Computed values

GaMoO4F in P4/nmm was studied in SevenNet-0 (machine-learned potential), where its C44 equals 27.57 GPa, its polycrystalline Poisson's ratio ν (Hill average) equals 0.294, its isotropic aggregate VP equals 4.505 km s⁻¹, its transverse acoustic velocity vT in polycrystalline form equals 2.433 km s⁻¹ and its θD from the mean sound velocity equals 336.3 K.
Within DFT-PBEsol, LuMgNS in P4/mmm, no. 123 (remark: without LO-TO splitting) is found to have an ω_max(Γ) of 415 cm-1.
When unstrained V2O3 (phase not stated) is measured, the band gap is 0.6 eV (approximate, insulating phase below about 150 K). karelianite (V₂O₃) (uniaxially strained by +0.8% along [0001]) was studied in DFT-HSE06 (remark: doubtful), where its theoretical band gap equals 1.09 eV.
Within mBEEF, Fe₂CrCSn in P4/mmm, no. 123 (uniaxially strained by +1.5% along [001]) is found to have a volume per atom of 12.4 Å³/atom.
Measurements on unstrained MgAl2O4 (Fd-3m) find a density of 3.58 g/cm³ (293 K). Measurements on unstrained MgAl2O4 (spinel, Fd-3m) find a = 8.059 Å (single crystal). Within DFT-r2SCAN, MgAl2O4 spinel in Fd-3m (-1.6% biaxial strain in the (111) plane) is found to have a cell parameter a of 8.014 Å, a mass per unit volume of 3.673 g cm⁻³, a ⟨dNN⟩ of 1.903 Å, a shortest bond length from Mg to its first coordination sphere of 1.915 Å, a distance from Mg to its farthest first-shell neighbor of 1.933 Å and a strain perpendicular to the (111) plane of 0.802 %.
TaGa in P21/m was studied in DFT (LDA), where its electronic density of states near the Fermi level (within about 0.4 eV) equals 0.261 states/eV per atom.
Within DFT-PBEsol, Al₂VTi₅C₄ in P-3m1, no. 164 is found to have an E_f of -0.80 eV per atom.
Within DFT-r2SCAN, Al₄PAs₃ in Amm2, no. 38 is found to have an electron effective mass m* of 0.31 m0.
Within PET-OMat-S (machine-learned potential), Ag₃Cd₂ in Immm, no. 71 (uniaxially strained by -1.5% along [001]) is found to have a volume per atom of 19.0 Å³/atom.
AlNaI₄ in I-4, no. 82 (fixed CuAlI₄ cell) was studied in DD-RSH-CAM, where its theoretical band gap equals 5.78 eV.
LaPdIn2Si in Imm2 was studied in DFT-r2SCAN, where its volume per atom equals 22.2 Å³/atom.
Ba2GeTe2F2 in P-4m2 was studied in LC-ωPBE, where its theoretical band gap equals 4.95 eV.
Within DFT-r2SCAN, Zn₃PBrI₂ in Pm, no. 6 is found to have a hole eff. mass (directional harmonic avg.) of 0.469 m0.
Within DFT-HSE06, Ga₂Ag₂S₃Te in C2, no. 5 ((010)-plane biaxial strain: -0.75%) is found to have a volume per atom of 23.7 Å³/atom.
Within MACE-MPA-0 (machine-learned potential), In₂NaI₃ in Immm, no. 71 is found to have a volume per atom of 41.2 Å³/atom.
Within HISS, BaAg2SiSe4 in I-42m (+0.5% biaxial strain in the (001) plane) (remark: without LO-TO splitting) is found to have an ω_max(Γ) of 432 cm-1.